First-principles data

SnSi4C7 (P-6, hexagonal) / PBE+D3(BJ) (remark: doubtful: the gap is so narrow that the bands may be inverted) / hole mass (harmonic mean over directions) 0.113 m_e